First-principles data

DFT (r2SCAN) run on PdSO4 (space group Im-3m) finished: ΔHf = -0.98 eV atom⁻¹
DFT (PBEsol) run on rhombohedral Ba₃(AsO₄)₂ (space group R-3m) finished: ΔHf = -2.37 eV atom⁻¹ [experiment: formation enthalpy -3421.7 kJ/mol (298.15 K)]